Q: What does PBEsol+SOC give for Au<sub>5</sub>AgSb in P4/mmm?
A: The near-Fermi-level density of states (DOS, window half-width ≈ 0.2 eV) is 0.430 states/eV per atom.

Q: What does LDA give for ScSeS in P-1?
A: The V/N is 19.7 Å^3/atom.

Task: estimate the PBEsol result for CsVAs<sub>2</sub>Se<sub>7</sub> in C2 (in the unit cell of CsVAs<sub>2</sub>S<sub>7</sub>).
Answer: near-Fermi-level density of states (DOS, window half-width ≈ 0.4 eV) 0.317 states/eV per atom

Q: What does r2SCAN give for Mg<sub>2</sub>CuAlTe<sub>4</sub> in I-42m?
A: The hole effective mass (harmonic mean over directions) is 0.562 m_e, the Hill shear modulus is 18.16 GPa, the Young's modulus (Voigt–Reuss–Hill average) is 48.03 GPa, the elastic stiffness constant C<sub>11</sub> is 59.27 GPa and the elastic stiffness constant C<sub>12</sub> is 36.87 GPa.

Q: What does PBEsol+U give for Ce5P4S in Immm?
A: The near-Fermi-level density of states (DOS, window half-width ≈ 0.2 eV) is 2.460 states/eV per atom, the near-E<sub>F</sub> spin polarization is 40.64 % and the highest spin moment of any atom is 0.408 μ_B.

Q: What does HSE06+D3(BJ) give for C8H12 in C2/c?
A: The electron band mass is 2.91 m_e.

Task: estimate the PET-MAD-S 1.6 (machine-learned potential) result for InScSe2 in C2/m.
Answer: Θ<sub>D</sub> (elastic) 226.1 K

Q: What does HSE06+D3 give for C<sub>6</sub>H<sub>12</sub>As<sub>2</sub>O<sub>8</sub> in P-1?
A: The calculated energy band gap is 3.27 eV.

Q: What does LAK give for Au<sub>5</sub>Zn<sub>4</sub>Si in P4/mmm?
A: The near-Fermi-level density of states (DOS, window half-width ≈ 0.2 eV) is 0.249 states/eV per atom.

Task: estimate the rev-vdW-DF2 result for Pb<sub>2</sub>HgS<sub>2</sub>Cl<sub>2</sub> in C2/m.
Answer: electron band mass 0.52 m_e

Q: What does LDA give for LaZnGa3 in I-4m2 (+5.4% shear strain between [100] and [001])?
A: The near-Fermi-level density of states (DOS, window half-width ≈ 0.2 eV) is 0.270 states/eV per atom.

Q: What does PET-MAD-S 1.6 (machine-learned potential) give for Sn<sub>3</sub>GeSi<sub>10</sub> in R3m?
A: The lowest optical phonon frequency at Γ (imaginary shown as negative) is 33.72 cm-1.